{"formula": "Y2HfO5", "sg": "Cmcm", "case": "(001) surface, ending in Y over O", "xc": "r2SCAN", "empty surface states below conduction bottom [eV]": 1.14, "tensile surface stress averaged over directions [N/m]": 0.8}
{"formula": "Ca2Sb2S5", "sg": "P21/c, #14", "case": "(10-1)-oriented surface, terminated by Ca over S", "xc": "r²SCAN+rVV10", "empty surface states below conduction bottom [eV]": 0.14, "tensile surface stress averaged over directions [N/m]": 0.4}
{"formula": "CuZnF4", "sg": "C2/c, #15", "case": "(110)-oriented surface, terminated by F over half a layer of Cu and F", "xc": "r2SCAN", "empty surface states below conduction bottom [eV]": 0.66, "tensile surface stress averaged over directions [N/m]": 0.5}
{"formula": "Pb2UTeO8", "sg": "P21/c, #14", "case": "(100)-oriented surface, terminated by half a layer of Pb over 2 O", "xc": "r2SCAN", "empty surface states below conduction bottom [eV]": 0.15, "tensile surface stress averaged over directions [N/m]": 0.7}
{"formula": "ScRhTe", "sg": "F-43m", "case": "(100) surface, ending in half a plane of Rh over ScTe", "xc": "r2SCAN", "empty surface states below conduction bottom [eV]": 0.37, "tensile surface stress averaged over directions [N/m]": 0.5}
{"formula": "Ca4(CN2)N2", "sg": "Pnma, #62", "case": "(001)-oriented surface, terminated by Ca over N", "xc": "r2SCAN", "empty surface states below conduction bottom [eV]": 1.98, "tensile surface stress averaged over directions [N/m]": 0.0}
{"formula": "CsCdAuS2", "sg": "Cmme", "case": "(111) surface, ending in half a plane of Au over Cs", "xc": "r²SCAN+rVV10", "empty surface states below conduction bottom [eV]": 0.40, "tensile surface stress averaged over directions [N/m]": 0.0}
{"formula": "EuCuTeF", "sg": "P4/nmm, #129", "case": "(102)-oriented surface, terminated by CuF over Te", "xc": "r2SCAN", "empty surface states below conduction bottom [eV]": 0.18, "tensile surface stress averaged over directions [N/m]": 0.6}
{"formula": "AgPF6", "sg": "Fm-3m", "case": "(110) surface, ending in 2 F over AgPF2", "xc": "r2SCAN", "empty surface states below conduction bottom [eV]": 0.15, "tensile surface stress averaged over directions [N/m]": 0.3}
{"formula": "AlTa2O6", "sg": "P42/mnm, #136", "case": "(001)-oriented surface, terminated by half a layer of AlO2 over TaO2", "xc": "r2SCAN", "empty surface states below conduction bottom [eV]": 0.21, "tensile surface stress averaged over directions [N/m]": -0.4}
{"formula": "La2N2Se", "sg": "C2/c, #15", "case": "(001)-oriented surface, terminated by half a layer of Se over La", "xc": "r2SCAN", "empty surface states below conduction bottom [eV]": 0.59, "tensile surface stress averaged over directions [N/m]": 0.6}
{"formula": "RbNa7Co2O6", "sg": "C2/m, #12", "case": "(110)-oriented surface, terminated by half a layer of Rb over Na", "xc": "r²SCAN+U", "empty surface states below conduction bottom [eV]": 0.30, "tensile surface stress averaged over directions [N/m]": 0.2}
{"formula": "Sr3NF3", "sg": "Pm-3m, #221", "case": "(110)-oriented surface, terminated by half a layer of Sr2F2 over SrNF", "xc": "r2SCAN", "remark": "The ionisation energy lies outside the usual range, so it may be wrong", "empty surface states below conduction bottom [eV]": 0.91, "tensile surface stress averaged over directions [N/m]": 0.4}
{"formula": "CaCoTe2O8", "sg": "Cmmm, #65", "case": "(111)-oriented surface, terminated by half a layer of CoO2 over O", "xc": "r²SCAN+U", "empty surface states below conduction bottom [eV]": 0.76, "tensile surface stress averaged over directions [N/m]": -0.7}
{"formula": "YCuOSe", "sg": "P4/nmm", "case": "(001) surface, ending in half a plane of Cu over Se", "xc": "r2SCAN", "empty surface states below conduction bottom [eV]": 0.67, "tensile surface stress averaged over directions [N/m]": -1.6}
{"formula": "LaCO", "sg": "C2/m, #12", "case": "(001)-oriented surface, terminated by O over La", "xc": "r2SCAN", "empty surface states below conduction bottom [eV]": 0.19, "tensile surface stress averaged over directions [N/m]": 3.4}